r2SCAN on HSE06 geometries predicts that Cu on Zr's site in monoclinic ZrO2 in P21/c (charge +2, spin 3/2, about C1 symmetry, nucleus: O with 3 Zr at 2.08 to 2.16 Å, 6.09 Å from the atom with the most spin) (remark: a lower, rearranged state exists; the ground state is unsure) has a nuclear quadrupole coupling constant of ¹⁷O of -1.55 MHz and a Voronoi spin population of the atom of 0.069 electrons.
r2SCAN on HSE06 geometries gives interstitial C in α-Al2O3 in R-3c (charge +3, spin 1/2, about C1 symmetry, nucleus: O with 1 C at 1.36 Å and 3 Al at 1.91 to 2.17 Å, 1.36 Å from the atom with the most spin) (remark: a lower, rearranged state exists) a nuclear quadrupole coupling constant of ¹⁷O of -7.57 MHz and a Voronoi spin population of the atom of 0.075 electrons.
r2SCAN on HSE06 geometries gives the Ge_Si–V_O center in low quartz (SiO₂) (charge -1, spin 1/2, about C1 symmetry, nucleus: O with 2 Si at 1.60 to 1.66 Å, 3.45 Å from the atom with the most spin) (remark: a lower, rearranged state exists) a nuclear quadrupole coupling constant of ¹⁷O of -5.42 MHz and a Voronoi spin population of the atom of 0.012 electrons.
r2SCAN on HSE06 geometries predicts that V_Ga in InGaZnO₄ in No. 10 (Ga and Zn ordered in rows, charge 0, spin 1/2, about C1 symmetry, nucleus: O with 1 O at 1.32 Å and 1 In at 2.34 Å, part of the defect and with the most spin) (remark: the state is in doubt) has a nuclear quadrupole coupling constant of ¹⁷O of 16.9 MHz and a Voronoi spin population of the atom of 0.492 electrons.
r2SCAN on HSE06 geometries gives the Al_Hf–Hᵢ center in monoclinic HfO₂ (charge -1, spin 1/2, about C1 symmetry, nucleus: O with 4 Hf at 2.12 to 2.28 Å, 2.16 Å from the atom with the most spin) (remark: this charge is never the stable one; the sign means little, as η is near 1) a nuclear quadrupole coupling constant of ¹⁷O of -0.47 MHz.
r2SCAN on HSE06 geometries predicts that Mg on Ti's site in rutile TiO2 in P42/mnm (charge -1, spin 1/2, about Cs symmetry, nucleus: O with 3 Ti at 1.93 to 2.01 Å, 2.76 Å from the atom with the most spin, mean of 2 alike) (remark: this charge is never the stable one) has a nuclear quadrupole coupling constant of ¹⁷O of 1.42 MHz and a Voronoi spin population of the atom of 0.024 electrons.
r2SCAN on HSE06 geometries gives C_O in beta-Ga₂O₃ in No. 12 (charge +3, spin 1/2, on the O site with 3 Ga at a mean 1.91 Å, about C1 symmetry, nucleus: O with 1 C at 1.37 Å and 2 Ga at 1.94 to 2.20 Å, 1.37 Å from the atom with the most spin) (remark: this charge is never the stable one) a nuclear quadrupole coupling constant of ¹⁷O of -6.77 MHz and a Voronoi spin population of the atom of 0.077 electrons.
r2SCAN on HSE06 geometries predicts that N on O's site in alpha-quartz GeO2 in P3121 (charge +1, spin 1, about C1 symmetry, nucleus: O with 2 Ge at 1.75 Å, 3.05 Å from the atom with the most spin) (remark: a lower, rearranged state exists) has a nuclear quadrupole coupling constant of ¹⁷O of -7.07 MHz and a Voronoi spin population of the atom of 0.017 electrons.
r2SCAN on HSE06 geometries gives F on O's site next to a vacancy of Zn in wurtzite ZnO in P63mc (charge 0, spin 1/2, about C1 symmetry, nucleus: O with 4 Zn at 1.96 to 1.99 Å, 3.02 Å from the atom with the most spin) a nuclear quadrupole coupling constant of ¹⁷O of -0.62 MHz and a Voronoi spin population of the atom of 0.036 electrons.
r2SCAN on HSE06 geometries gives a vacancy of Si in HfSiO4 in I41/amd (charge +1, spin 3/2, about Cs symmetry, nucleus: O with 1 Si at 1.63 Å and 2 Hf at 2.15 to 2.31 Å, 2.19 Å from the atom with the most spin) (remark: this charge is never the stable one; a lower, rearranged state exists; the state is in doubt; the ground state is unsure; the sign means little, as η is near 1) a nuclear quadrupole coupling constant of ¹⁷O of -3.85 MHz.